| Formula | Space group | System | Method | Remark | Surface energy γ relative to the bulk crystal and gas-phase H2 [J/m^2] |
|---|---|---|---|---|---|
| orthorhombic SnGe3 | Pmm2, No. 25 | (110)-oriented surface, 3.5 Å film, hydrogen-capped | HSE06 | doubtful: it includes the strain energy of another functional's geometry | 0.405 |
| monoclinic silicon | P2_1/m, No. 11 | (110)-oriented surface, 9.7 Å film, hydrogen-capped | revTPSS | doubtful: it includes the strain energy of another functional's geometry | 0.034 |